First-principles data

Task: estimate the r2SCAN+rVV10 result for Y4ZnPTe2 (P2/m).
Answer: DOS at the Fermi level (SOC included) 0.47 per eV per atom

Q: What does DFT-r2SCAN give for ScPtBi (F-43m)?
A: The DOS at the Fermi level (SOC included) is 0.009 per eV per atom.

Q: What does DFT-r2SCAN give for IrYCaO6 (#163)?
A: The DOS at the Fermi level (SOC included) is 0.39 per eV per atom.

Q: What does r2SCAN+rVV10 give for BiTlTe2 (#166)?
A: The DOS at the Fermi level (SOC included) is 0.007 per eV per atom.

Task: estimate the r2SCAN+rVV10 result for PrSbTe (#129).
Answer: DOS at the Fermi level (SOC included) 0.19 per eV per atom

Q: What does r2SCAN+rVV10 give for La4SbAs2 (#63)?
A: The DOS at the Fermi level (SOC included) is 0.65 per eV per atom.

Task: estimate the DFT-r2SCAN result for Pt2CoMg (#123).
Answer: DOS at the Fermi level (SOC included) 0.40 per eV per atom

Q: What does DFT-r2SCAN give for Ti3Te4 (C2/m)?
A: The DOS at the Fermi level (SOC included) is 0.63 per eV per atom.

Q: What does r2SCAN+rVV10 give for SnBi2Po4 (R-3m)?
A: The DOS at the Fermi level (SOC included) is 0.09 per eV per atom.

Q: What does DFT-r2SCAN give for CuAlOTe (P4/nmm)?
A: The DOS at the Fermi level (SOC included) is 0.24 per eV per atom.

Task: estimate the r2SCAN+rVV10 result for InBiTe2 (#160).
Answer: DOS at the Fermi level (SOC included) 0.04 per eV per atom

Task: estimate the r2SCAN+rVV10 result for BaAgBi (P63/mmc).
Answer: DOS at the Fermi level (SOC included) 0.011 per eV per atom

Q: What does r2SCAN+rVV10 give for BiGa2As (#122)?
A: The DOS at the Fermi level (SOC included) is 0.002 per eV per atom.

Task: estimate the DFT-r2SCAN result for La6SnO12 (P-1).
Answer: DOS at the Fermi level (SOC included) 0.20 per eV per atom

Task: estimate the r2SCAN+rVV10 result for AuMgBa2 (#160).
Answer: DOS at the Fermi level (SOC included) 0.81 per eV per atom

Task: estimate the DFT-r2SCAN result for SnGa3Y4 (#44).
Answer: DOS at the Fermi level (SOC included) 0.52 per eV per atom